We ran PBEsol on HSE06 geometries on a Si-for-In substitution complexed with a H interstitial defect in zinc-blende indium phosphide (F-43m) (charge +1, spin 1/2, about C3v symmetry, nucleus: P with 1 H at 1.58 Å and 3 In at 2.55 Å, with the most spin) (remark: this charge is never the stable one) and found that its spin-up minus spin-down electron count in the atom's Voronoi cell is 0.261 electrons.
When substitutional Hf on the Ti site in amorphous Ti42Si8N50 (averaged over the different sites) is calculated with PBEsol on r²SCAN geometries (remark: not checked against measurements; a learned potential made the glass; sites were chosen for an easy hop of the host's atom), the solute–vacancy binding energy for an adjacent Ti vacancy (positive = attraction) is 0.03 eV, the barrier to jump into a neighbouring Ti vacancy is 0.91 eV and the relative activation energy for vacancy hopping vs Ti (barrier difference less binding) is -0.33 eV.